Computed values

## bare Mo(110) surface, reaction C8H17S* → C8H16 + SH* at a full inhibitor layer of 1-octanethiol (bound by OctSH → C8H17S* + ½ H2; 5.9 per nm²), 1.54 nm² of surface per supercell
transition-state theory on r2SCAN+rVV10 results
remark: this method missed its lab check on layers' densities and losses; a higher saddle may lie on the way; with estimated vibrations
activation energy of the forward reaction from the local Arrhenius slope at 250 °C: 1.97 eV
log₁₀(A_f/s⁻¹) at 250 °C: 13.4
log10 of the forward rate coefficient in s⁻¹ at 250 °C: -5.6
log10 k_r (reverse reaction, k_r in s⁻¹) at 250 °C: 8.8

## a-HfO₂ (6.7 OH/nm²), HfCl4 adsorbed on a full inhibitor layer of phenylphosphonic acid (bound by PhPO3H2 + OH* → PC6H5O3* + H* + H2O; 3.3 per nm²), less one molecule per cell,, 1.19 nm² of surface per supercell
ωB97M-V//r2SCAN+rVV10 results
remark: not checked against measurements; includes a rearrangement of the surface; one patch of a glass that a learned potential made
molecular E_ads, negative for exothermic adsorption: -1.80 eV

## methylated amorphous SiO2 (a model of SiOCH), with 2.8 Si-CH3 and 1.4 OH per nm², reaction O-H* + Ir(acac)3 → O-Ir(acac)2* + Hacac (Ir(acac)3 = tris(acetylacetonato)iridium) at a full inhibitor layer of (dimethylamino)trimethylsilane (bound by SiMe3(NMe2) + H* → SiC3H9* + C2H7N; 0.7 per nm²), 1.45 nm² cell, gas at 10 Pa
transition-state theory on HSE06-D3(BJ)//r2SCAN+rVV10 results
remark: not checked against measurements; crowded by its periodic images; one patch of a glass that a learned potential made; the slab may have a lower form; with estimated vibrations
log10 of the net turnover frequency in s⁻¹ at 250 °C, neglecting competing reactions: -20.2
log10 of the net turnover frequency in s⁻¹ at 350 °C, neglecting competing reactions: -16.9

## pristine (100) surface of TiN, reaction [C4H7O2]* + Ru(EtCp)2 → EtCp* + [C4H7O2]Ru(EtCp)* (Ru(EtCp)2 = bis(ethylcyclopentadienyl)ruthenium) at a full inhibitor layer of butanoic acid (bound by nPrCOOH → C4H7O2* + ½ H2; 5.6 per nm²), less one molecule per cell,, 1.78 nm² of surface per supercell
rev-vdW-DF2//r2SCAN+rVV10 results
remark: not checked against measurements; a lower path may exist; from a constrained structure, not a true saddle
ΔE_TS (vs. separated reactants): 5.36 eV
activation energy from the adsorbed state: 5.99 eV

## bare Cu(111) surface, reaction SiMe2Cl2 → SiMe2Cl* + Cl* (SiMe2Cl2 = dichlorodimethylsilane), 0.88 nm² of surface per supercell
RPBE//r2SCAN+rVV10 results
remark: r2SCAN+rVV10 missed its lab check on barriers
activation energy from the adsorbed state: 1.32 eV
ΔE_TS (vs. separated reactants): 1.74 eV

## bare W(110) surface, reaction [C6H5N]H* + Mo(NMe2)4 → [C6H5N]Mo(NMe2)3* + HNMe2 (Mo(NMe2)4 = tetrakis(dimethylamido)molybdenum) at a full inhibitor layer of aniline (bound by aniline → C6H6N* + ½ H2; 2.7 per nm²), less one molecule per cell,, 1.48 nm² of surface per supercell
r2SCAN+rVV10 results
shorter forming-or-breaking H-N distance at the TS: 1.27 Å
longer of the two reacting H-N distances at the TS: 1.31 Å
shorter forming-or-breaking Mo-N distance at the TS: 2.30 Å
longer of the two reacting Mo-N distances at the TS: 3.02 Å

## bare Ru(0001) surface, tetrakis(dimethylamido)hafnium adsorbed on a full inhibitor layer of 1-hexene (bound by BuCHCH2 → C6H11* + ½ H2; 4.4 per nm²), less one molecule per cell,, cell footprint 1.57 nm², gas pressure set to 10 Pa
transition-state theory on rev-vdW-DF2//r2SCAN+rVV10 results
remark: not checked against measurements; with estimated vibrations
log10 of the equilibrium fractional coverage by the intact molecule at 250 °C, ignoring reactions: -7.8

## a-Al₂O₃ (7.2 OH/nm²), reaction [C6H5N]H* + MoO2(acac)2 → [C6H5N]MoO2(acac)* + Hacac (MoO2(acac)2 = bis(acetylacetonato)dioxomolybdenum) at a full inhibitor layer of aniline (bound by aniline + OH* → C6H6N* + H2O; 4.5 per nm²), less one molecule per cell,, cell footprint 1.11 nm², gas pressure set to 10 Pa
transition-state theory on HSE06-D3(BJ)//r2SCAN+rVV10 results
remark: not checked against measurements; crowded by its periodic images; one patch of a glass that a learned potential made; the slab has a lower form; with estimated vibrations
log10 of the net turnover frequency in s⁻¹ at 150 °C, neglecting competing reactions: -14.5
log10 of the net turnover frequency in s⁻¹ at 250 °C, neglecting competing reactions: -12.6
log10 of the net turnover frequency in s⁻¹ at 350 °C, neglecting competing reactions: -11.3

## wz-CoO(0001) with 5.7 bridging OH nm⁻², as a model of the native oxide on cobalt, tetrakis(dimethylamido)hafnium adsorbed on a full inhibitor layer of (dimethylamino)trimethylsilane (bound by SiMe3(NMe2) + H* → SiC3H9* + C2H7N; 2.8 per nm²), less one molecule per cell,, cell footprint 1.40 nm², gas pressure set to 10 Pa
transition-state theory on HSE06-D3(BJ)//r2SCAN+rVV10 results
remark: not checked against measurements; with estimated vibrations
log10 of the equilibrium fractional coverage by the intact molecule at 250 °C, ignoring reactions: -12.9